Calculated properties

Ba6S5Te (space group C2/m) by DFT-HSE06 -> calculated widest gap near the Fermi level 2.816 eV, calculated gap between filled and empty levels 2.816 eV
Y2Al (space group Pnma), (001) surface, 18.7 Å film by WC -> work function 3.38 eV
NbTi4CN4 (space group R-3m), neutral Ti vacancy defect (VTi) (next to 6 N), 40-atom cell, from the pure elements by r2SCAN+SOC (remark: doubtful: it includes the strain energy of another functional's geometry) -> formation energy 3.29 eV
VPd2Ag (space group P4/mmm), (110) surface, 9.8 Å film by rVV10 (remark: doubtful: it includes the strain energy of another functional's geometry) -> surface energy 1.68 J/m2
Al4Pd3Ca2Ge (space group P-4m2), substitutional Y impurity at the Ca site (YCa), 1 in 8 by DFT (LDA) (remark: doubtful: it includes the strain energy of another functional's geometry) -> substitution energy -0.48 eV
InPdGd (space group P-62m) by BEEF-vdW -> density of states within about 0.2 eV of the Fermi level 0.749 states/eV per atom, spin polarisation near the Fermi level -9.49 %, largest spin moment on one atom 6.783 μB
Ga6YCa2, (10-10)-cut slab, about 13 Å thick ({11-20} on the underlying hexagonal axes) by TASK -> work function 3.91 eV
ZnAlNO (space group Pca21), (100) surface, 13.7 Å film by HSEsol -> electron affinity 3.29 eV
WNi9Sn2 (space group P4/mmm) by BEEF-vdW -> density of states within about 0.4 eV of the Fermi level 0.779 states/eV per atom
Al4GaPAs4 (010) surface (space group Imm2), 10.0 Å film by DFT (LDA) (remark: doubtful: it includes the strain energy of another functional's geometry) -> surface energy 0.92 J/m2
ordered CdS0.75Te0.25 (space group P-4m2), substitutional Sb impurity at the S site (SbS) (site 2 of 2), 1 in 12 by M08-SO (remark: doubtful) -> calculated widest gap near the Fermi level 0.402 eV, net spin moment of the cell 1 μB, largest spin moment on one atom 0.458 μB
Al8CoRu7 (space group Cmmm), neutral Al vacancy defect (VAl) (next to 8 Ru), 32-atom cell by DFT-r2SCAN -> mean outward shift of the defect site's first shell of neighbours -0.073 Å, largest shift of a host atom 0.096 Å
GdMg3 (110) surface (space group Fm-3m), 7.7 Å film by DFT-HSE06 (remark: not the ground state) -> net magnetic moment 2.04 μB/atom
Pd3ErS4 (space group Pm-3n), neutral Pd self-interstitial (Pd_i), 32-atom cell by DFT-r2SCAN -> density of states within about 0.4 eV of the Fermi level 0.511 states/eV per atom, spin polarisation near the Fermi level -52.60 %, net spin moment of the cell 10.91 μB, largest spin moment on one atom 2.698 μB
ordered Cd0.8Hg0.2Se (100) surface (space group I-4m2), 6.5 Å film by DFT-PBEsol -> electron affinity 4.29 eV
SrSb2Se4 (space group Fdd2), neutral Sb-on-Sr antisite, 28-atom cell, from the pure elements by r2SCAN+D3(BJ)-ATM -> formation energy 5.13 eV
NiRu6Ta5 (001) surface (space group Immm), 19.1 Å film by DFT-HSE06 -> calculated band gap 0.00 eV
In6Pd (space group P4/mmm) by AM05 -> density of states within about 0.4 eV of the Fermi level 0.451 states/eV per atom
Rh3Ta4 (space group P6/mmm), neutral Rh vacancy defect (VRh), 28-atom cell, Rh-rich by DFT-PBEsol -> formation energy 3.34 eV
Co6Mn5Si (space group Immm) by MACE-MPA-0 (machine-learned potential) -> formation energy -0.18 eV/atom
WMoSe2Te2 (space group P-3m1), Sb substituting for W, 1 in 6 by DFT-HSE06 -> calculated gap between filled and empty levels 0.000 eV
PdRbCsH2 (space group Cmcm) by DFT-HSE06 -> density 4.161 g/cm³, mean distance to the nearest neighbour 2.249 Å, lattice constant a 6.310 Å, lattice constant b 13.16 Å, lattice constant c 6.281 Å, mean distance from Cs to its 5 nearest neighbours 3.155 Å
NaCaCoH6 (space group F-43m), neutral Na vacancy, 36-atom cell by N12 -> net spin moment of the cell 1 μB, largest spin moment on one atom 0.266 μB
Bi2Sb2SeTe5 (space group P2/m) by r2SCAN+D3(BJ) -> onset of strong absorption (10 per μm) 1.117 eV, reflectance at 589 nm 62.65 %, refractive index at 589 nm 5.769, refractive index at 193 nm 1.128, extinction coefficient at 193 nm 1.131
Ag2Au5 (001) surface (space group C2/c), 7.5 Å film by DFT-HSE06 (remark: doubtful: it includes the strain energy of another functional's geometry) -> surface energy 0.98 J/m2
ferroelectric orthorhombic zirconium(IV) oxide by MS-B86bl -> calculated widest gap near the Fermi level 4.277 eV, calculated gap between filled and empty levels 4.277 eV; vs expt.: ZrO2 (phase not stated): band gap 5.8 eV (gate oxide)
CaLaCo4P4 (space group P4/mmm) by DFT-r2SCAN -> density of states within about 0.4 eV of the Fermi level 0.517 states/eV per atom, spin polarisation near the Fermi level 15.49 %, largest spin moment on one atom 0.755 μB
Na6CoSe4 (space group P63mc), neutral Se vacancy (7-fold site), 44-atom cell by DFT-HSE06 (remark: doubtful: the moment doesn't fit the electron count, so bands are partly filled on this k-mesh) -> calculated widest gap near the Fermi level 0.814 eV, calculated gap between filled and empty levels 0.000 eV, net spin moment of the cell 10.5 μB, largest spin moment on one atom 2.531 μB
AlFe2 (101) surface (space group I4/mmm), 13.6 Å film by PBEsol+DMFT -> calculated band gap 0.00 eV
SrSbAsO6 (space group P312) by DFT-PBEsol -> formation energy -1.89 eV/atom
FeWV2 (space group Fm-3m), substitutional Ti impurity at the vanadium site (Ti_V), 1 in 16 by DFT-r2SCAN -> substitution energy -0.10 eV
Hf3Ti2Se8Te2, Cl substituting for Se (site 1 of 8) in a sheet, 1 in 16 by DFT-HSE06 -> calculated widest gap near the Fermi level 0.235 eV, calculated gap between filled and empty levels 0.000 eV